DFT results

## orthorhombic VSnSb in #70
r2SCAN results
modulus of the V atomic spin moment with SO coupling: 1.15 μB

## hexagonal Ni6GaSn in #187
r2SCAN results
modulus of the Ni atomic spin moment with SO coupling: 0.22 μB

## tetragonal Ni12IrGe3 in #123
r2SCAN results
modulus of the Ir atomic spin moment with SO coupling: 0.75 μB
spin contribution to the total magnetic moment with SOC: 4.16 μB per formula unit

## hexagonal Hf3Co2RhGa3 in #189
r2SCAN results
modulus of the Co atomic spin moment with SO coupling: 0.95 μB

## K3Ca2WO6 in C2/m
r²SCAN+U results
modulus of the W atomic spin moment with SO coupling: 0.42 μB

## Sr3PuN4 in Fmm2
r2SCAN results
modulus of the Pu atomic spin moment with SO coupling: 1.88 μB
modulus of the N atomic spin moment with SO coupling: 0.13 μB
spin contribution to the total magnetic moment with SOC: 1.86 μB per formula unit

## Ba3FeIr2O9 in P63/mmc
r²SCAN+U results
modulus of the Fe atomic spin moment with SO coupling: 3.93 μB
modulus of the Ir atomic spin moment with SO coupling: 0.62 μB
spin contribution to the total magnetic moment with SOC: 7.60 μB per formula unit

## trigonal Cs3NaPu2Cl9 in #164
r²SCAN+U results
modulus of the Pu atomic spin moment with SO coupling: 4.91 μB

## Fe2CoPt4Cu in P4mm
r2SCAN results
modulus of the Fe atomic spin moment with SO coupling: 3.28 μB
modulus of the Co atomic spin moment with SO coupling: 2.20 μB
spin contribution to the total magnetic moment with SOC: 9.68 μB per formula unit

## hexagonal Ni3RuIr3 in #176
r2SCAN results
modulus of the Ni atomic spin moment with SO coupling: 0.55 μB
modulus of the Ir atomic spin moment with SO coupling: 0.16 μB
spin contribution to the total magnetic moment with SOC: 2.02 μB per formula unit

## monoclinic La3Ce2NpN6 in #12
r2SCAN results
modulus of the Ce atomic spin moment with SO coupling: 0.51 μB
modulus of the Np atomic spin moment with SO coupling: 2.52 μB

## rhombohedral Mn3PtO8 in #166
r²SCAN+U+rVV10 results
modulus of the Mn atomic spin moment with SO coupling: 2.75 μB
spin contribution to the total magnetic moment with SOC: 9.00 μB per formula unit

## tetragonal Ni9IrZn2 in #123
r2SCAN results
modulus of the Ir atomic spin moment with SO coupling: 0.68 μB
spin contribution to the total magnetic moment with SOC: 5.13 μB per formula unit

## SrFePtO6 in P312
r2SCAN results
modulus of the Fe atomic spin moment with SO coupling: 2.14 μB
modulus of the Pt atomic spin moment with SO coupling: 0.18 μB

## monoclinic Ba2SrNpO6 in #14
r²SCAN+U results
modulus of the Np atomic spin moment with SO coupling: 0.98 μB

## rhombohedral Rb4Y3USe8 in #166
r²SCAN+rVV10 results
modulus of the U atomic spin moment with SO coupling: 2.54 μB
spin contribution to the total magnetic moment with SOC: 2.88 μB per formula unit